Calculated properties

DFT (r2SCAN) predicts that Pd3AgGe (I4/mmm) has an enthalpy of formation of -0.16 eV atom⁻¹. DFT (r2SCAN) gives SrHfSnS5 (Cmc21) a V/N of 23.5 Å^3/atom. DFT (r2SCAN) gives MnFe2Pd (P4mm) a density of 8.45 g/cm3, a formation energy ΔEcp relative to the most competing phases of 128 meV/atom, a cohesive energy of the solid of 4.31 eV atom⁻¹ and a DOS at EF of 0.52 per eV per atom. hybrid DFT (HSE06) gives AgNi3Fe2O4(BO3)2 (Pbam) a computed Eg (direct) of 2.01 eV, a density of 5.43 g/cm3 and a formation energy ΔEcp relative to the most competing phases of 57 meV/atom. a test of r²SCAN's magnetic order (no splitting calculated) gives CeAgSe2 (I41md) (remark: not an altermagnet, but too close in energy to one to be ranked) an average altermagnetic splitting ⟨ΔE⟩ from HSE06 of 0.000 eV. r²SCAN+rVV10 predicts that Rh2GeS5 (C2) has a density of 4.94 g/cm3, a formation energy ΔEcp relative to the most competing phases of 33 meV/atom and a cohesive energy of the solid of 4.41 eV atom⁻¹. DFT (r2SCAN) predicts that MgScZrN3 (Cmcm) has a density of 4.91 g/cm3, a formation energy ΔEcp relative to the most competing phases of 7 meV/atom and a cohesive energy of the solid of 6.09 eV atom⁻¹. DFT (PBEsol) predicts that Lu2Ta5V3Fe20 (I-4m2) has a density of 11.11 g/cm3, a formation energy ΔEcp relative to the most competing phases of 56 meV/atom and a DOS at EF of 1.46 per eV per atom.